Sc$_2$Co$_3$Ge$_5$ (scandium cobalt germanide) in No. 15 by r²SCAN => energy of formation -0.43 eV per atom